DFT results

Crystal & Space group & Method & Remark & Enthalpy of mixing ΔH_mix from the P-62m end members ScCuPb and ScMnPb [meV per atom] \\
\hline
Sc3MnCu2Pb3 & Amm2, #38 & vdW-DF & doubtful: it includes the strain energy of another functional's geometry & -6.020 \\